DFT results

Compound & Functional & Remark & Result & lab value \\
\hline
PdZr on amorphous Al2O3 & DFT-r2SCAN & a learned potential made the glass; this method failed a lab check: effective work function on HfO₂ & metal gate effective work function 3.951 eV & - \\
amorphous Si0.9Y0.1O1.95 on GaN & DFT-r2SCAN & a learned potential made the glass & insulator density 2.461 g cm⁻³; optical dielectric constant of the insulator 2.251 & - \\
GaSb(110) [F-43m]/InAs(110) [F-43m], lattice match 2 & r²SCAN+rVV10 with HSE06 band edges & this method missed its lab check & barrier height for holes going from the film to the substrate 0.60 eV; barrier height for electrons going from the substrate to the film 0.92 eV & the interface of GaSb with InAs: valence band offset 0.51 eV (GaSb's edge is the higher, (001) face), conduction band offset 0.92 eV (in size) \\
SnSe2(0001) [P-3m1] covered by CoSi2(111) [Fm-3m] & r²SCAN+rVV10 with HSE06 band edges & this method failed a lab check: a barrier's change between two metals on one substrate & barrier height ΦBn 0.19 eV; barrier height ΦBp 1.08 eV & - \\
Y2SiO5(11-1) [C2/c]/Ru(10-11) [P6_3/mmc] stack & r²SCAN+rVV10 & an idealized interface; this method failed its lab check & inverse interfacial capacitance density at fixed ionic positions 0.1 m²/F; frozen-ion interfacial contribution to the equivalent oxide thickness 0.0 Å & - \\
a-Si0.5Y0.5O1.27N0.32 on top of GaN & dielectric-dependent PBE0 & a learned potential made the glass & theoretical insulator bandgap Eg 5.742 eV & - \\
Ru(0001)/KCl(001) (rock salt structure) interface & r²SCAN+rVV10 & - & interface spacing 2.67 Å & - \\
P63/mmc Ti(0001) on Pnma CuSbS2(001) & r²SCAN+rVV10 & this method failed a lab check: work of separation & work of interfacial separation 3.44 J/m² & - \\
ScH2/Cd2SeTe(001) stack & DFT-r2SCAN & - & interface energy E_int -0.62 J/m² & - \\
junction between SrHf0.25Zr0.75O3 and Sr0.5Pb0.5Hf0.75Ti0.25O3, pseudomorphic on SrHf0.25Zr0.75O3(001) & a dielectric-dependent hybrid+SOC & this method failed a lab check: barrier for electrons & barrier height for electrons going from the first layer to the second layer -1.255 eV & - \\
β-Al1.25In0.25Ga0.5O3/β-Al0.25Ga1.75O3 on β-Al1.25In0.25Ga0.5O3(001) & a dielectric-dependent hybrid+SOC & - & barrier height for electrons going from the first layer to the second layer -0.468 eV; theoretical bandgap of the first layer 5.997 eV; theoretical bandgap of the second layer 5.346 eV & - \\
a-ZrO2 with a crystalline AlRu metal gate, with 7 O/nm² at the interface & r²SCAN with HSE06 band edges & a learned potential made the glass; doubtful & barrier height ΦBp 3.757 eV & - \\
CrP2/AlN(10-10) stack & r²SCAN with HSE06 band edges & this method failed its lab check & barrier height ΦBn 2.30 eV; barrier height ΦBp 3.30 eV & - \\
GeTe(111) [Fm-3m] covered by Nb4AlC3(0001) [P6_3/mmc] & r²SCAN+rVV10 with HSE06 band edges & this method failed a lab check: a barrier's change between two metals on one substrate & barrier height ΦBn 0.07 eV; barrier height ΦBp 0.21 eV & - \\
Co on amorphous SiO2 & r²SCAN with HSE06 band edges & a learned potential made the glass; doubtful & barrier height ΦBp 5.004 eV & - \\
a-ZrO2 with a crystalline W3Ru metal gate, with 4.5 O/nm² at the interface & r²SCAN with HSE06 band edges & a learned potential made the glass; doubtful & barrier height ΦBp 3.42 eV & - \\
BAs(110) [F-43m]/SrZrN2(10-14) [R-3m] & r²SCAN+rVV10 with HSE06 band edges & - & barrier height for holes going from the film to the substrate -0.49 eV; barrier height for electrons going from the substrate to the film 0.11 eV & - \\
Pm-3m CoGa(110) on P4/nmm LaCuOSe(100) & r²SCAN+rVV10 with HSE06 band edges & this method failed a lab check: a barrier's change between two metals on one substrate & barrier height ΦBn 1.22 eV; barrier height ΦBp 1.41 eV & - \\
WB2 on 3C-SiC(110) & r²SCAN with HSE06 band edges & this method failed its lab check & barrier height ΦBn 0.74 eV; barrier height ΦBp 1.48 eV & - \\
WRh3 on GaN(10-10) & r²SCAN with HSE06 band edges & this method failed its lab check & barrier height ΦBn 1.39 eV; barrier height ΦBp 1.77 eV & - \\
PtGe2(101) [Pnnm]/ScPdSb(100) [F-43m] stack & r²SCAN+rVV10 & this method failed a lab check: work of separation & work of interfacial separation 2.07 J/m² & - \\
Yb3Ge5 on O-terminated diamond(111) & DFT-r2SCAN & - & interface energy E_int -4.92 J/m² & - \\
BeTe(110) [F-43m]/AlGaAs2(112) [P-4m2] [zincblende (110)], lattice match 4 & r²SCAN+rVV10 & this method missed its lab check & barrier height for holes going from the film to the substrate -0.02 eV; barrier height for electrons going from the substrate to the film 0.64 eV & - \\
I4/mcm Hf2Ge(112) on Pm-3m LaAlO3(110) & r²SCAN+rVV10 with HSE06 band edges & this method failed a lab check: a barrier's change between two metals on one substrate & barrier height ΦBn 0.51 eV; barrier height ΦBp 4.35 eV & - \\